| Compound | Space group | System | Theory | Remark | Result |
|---|---|---|---|---|---|
| α-quartz SiO2 | - | substitutional niobium on the silicon site, charge -1, spin 1, about C2 symmetry, nucleus: Nb with 4 O at 1.97 to 2.02 Å, part of the defect and with the most spin | hybrid DFT (HSE06) | transition-metal guests' couplings missed their lab check; the orbital term is left out, and may be large | axial ⁹³Nb hyperfine coupling b (A∥ = a + 2b) 26.2 MHz |
| β-Si3N4(0001) (6.0 NH2/nm², 6.0 NH/nm²) | - | C atom (in C9H24HfN3; bonded to 3 H and N; C-N 1.46 Å; one of 2 alike) of the adsorbed product of the step N-H* + Hf(NEtMe)4 → N-Hf(NEtMe)3* + HNEtMe, areal coverage of 0.67 per square nanometer | HSE06 ΔSCF on r2SCAN+rVV10 geometries | not checked against measurements; the product may have lower forms | core-level C 1s binding-energy shift (relative to C bonded to 3 H and N in gaseous Hf(NEtMe)4) -1.60 eV |
| orthorhombic PtSi | Pnma | - | optB88-vdW | - | change in relaxed volume from rev-vdW-DF2's 1.9 % |
| CuInP2S6-type monolayer of CuInP2Se6 | - | in a form with no polar shift, on the polar form's lattice | DFT (LDA) | not checked against measurements | energy relative to the polar form 50.81 meV per 10-atom cell |
| trimethylindium adsorbed on clean AlN(10-10) | - | coverage 1.08 per nm², reacted: split into InCH3 (on N) and 2 × CH3 (on Al), 2 In-C bonds opened | HSE06-D3//r2SCAN+rVV10 | not checked against measurements; other products may be lower | reactive adsorption energy from the gas (negative if exothermic) -3.20 eV |
| clean RuAl(110) | - | O atom (in C5CrO5; bonded to C, and to Ru of the surface; one of 2 alike) of reacted Cr(CO)6 (split into C5CrO5 (on Al and Ru) and CO (on Al and Ru)), areal coverage of 1.00 per square nanometer | r2SCAN ΔSCF on r2SCAN+rVV10 geometries | not checked against measurements; other products may be lower | core-level O 1s binding-energy shift (relative to O bonded to C in gaseous Cr(CO)6, after adding the adsorbate-free surface's work function) -4.43 eV; initial-state part of the O 1s shift (relative to O bonded to C in gaseous Cr(CO)6, after adding the adsorbate-free surface's work function) -1.25 eV; final-state (screening) part of the O 1s shift (relative to O bonded to C in gaseous Cr(CO)6, after adding the adsorbate-free surface's work function) -3.18 eV |
| amorphous 1:1:4 indium-gallium-zinc oxide | - | O atom (bonded to 1 In and 3 Zn; 3.86 Å from the defect) at interstitial H (charge -1; as a hydroxyl; nearest metals Ga at 2.5 Å, In at 2.5 Å, In at 2.6 Å, In at 2.7 Å and Zn at 2.8 Å) | DFT (r2SCAN) | such values missed their lab check; a learned potential made the glass; it may ionize in a larger cell; metals trap two of the electrons, and in HSE06 such forms are almost never as stable as charge +1; includes a lasting rearrangement of the glass | quadrupole coupling C_Q of ¹⁷O 2.40 MHz; field-gradient asymmetry η 0.27 |
| a-InZnO (In:Zn = 1:1) | - | H atom (neighbours In at 1.80 Å (which has 4 O), In at 2.03 Å (5 O); nearest O at 2.64 and 2.76 Å) at an O vacancy holding one H (charge -1; as H on metal; the missing O was bonded to 2 In and 1 Zn; nearest metals In at 1.9 Å, Zn at 2.1 Å, In at 2.2 Å, In at 3.2 Å and Zn at 3.6 Å) | DFT (r2SCAN) | such values missed their lab check, which had only other elements; a learned potential made the glass; the structure isn't a minimum in HSE06; it may ionize in a larger cell; metals trap two of the electrons, and in HSE06 such forms are almost never as stable as charge +1 | quadrupole coupling C_Q of ²H 0.073 MHz; field-gradient asymmetry η 0.03 |